Calculated properties

According to LDA, the (11-20) surface of In2O3 [R-3] (11.1 Å film) (remark: doubtful: it includes the strain energy of another functional's geometry) has a surface energy of 1.4 J/m2. According to r2SCAN+rVV10, O on the Cl site (O_Cl) (1-fold site) in PtTeCl2 [P21/m, monoclinic] (1 in 16) has a net spin moment of the cell of 1 μB and a largest spin moment on one atom of 0.267 μB.